Calculated properties

* Al5Li13 in P-3m1, No. 164: DFT (PBE) (remark: doubtful: it includes the strain energy of another functional's geometry) E_f -0.13 eV per atom